{"formula": "amorphous SiO2 surface with an F coverage of 4.1 nm⁻²", "case": "ligand transfer F* + Zn(CH3)2 → CH3* + ZnF(CH3), which hands CH3 to a top Si atom (originally bonded to 3 O and 1 F), in-plane supercell area: 1.45 nm2", "xc": "rev-vdW-DF2//r²SCAN+rVV10", "remark": "not checked against measurements; one patch of a glass that a learned potential made; the surface is metastable, as it has a lower form", "adsorption energy before reaction (negative if bound) [eV]": -0.30, "reaction energy (from the separated reactants to the separated products) [eV]": 0.20, "reaction energy (from the separated reactants to the adsorbed products, before desorption) [eV]": -0.14, "desorption energy of the gaseous product [eV]": 0.34}
{"formula": "Si(100)-(2×1), with one F on each dimer atom", "case": "etch step Br2(g) → Br (on a further Si) + Br (on a further Si), with the surface's Si-Si parted (the first reaction of Br2 near the Si-Si back bond of (*Si)SiF3; once the site has reacted with 2 F2), 1.18 nm² cell", "xc": "rev-vdW-DF2//r²SCAN+rVV10", "remark": "not checked against measurements", "adsorption energy before reaction (negative if bound) [eV]": -0.24, "reaction energy (from the separated reactants to the product) [eV]": -2.52}